Calculations on TiAg3 (P63/mmc) with DFT (LDA) yield a N(E) within ~0.4 eV of EF of 1.131 states/eV per atom, a DOS spin polarization near EF of 4.65 % and a max. atomic spin moment ms of 0.185 Bohr magnetons.
With DFT-HSE06, we obtain for ordered W0.5Mo0.5Pt (#139) (same cell size and shape as WMoRh2) a calculated band gap of 0.0 eV.